| compound | functional | d_min(O–Cu), adsorbate O to surface Cu [Å] | d_min(C–Cu), adsorbate C to surface Cu [Å] | d_O–C of the adsorbed species [Å] | largest C-C bond length inside the adsorbate [Å] |
|---|---|---|---|---|---|
| cyclo-C(O)CH2CHCHCHCH2CH2CH adsorbed on Cu(111) | rev-vdW-DF2 | 2.08 | 2.11 | 1.32 | 1.52 |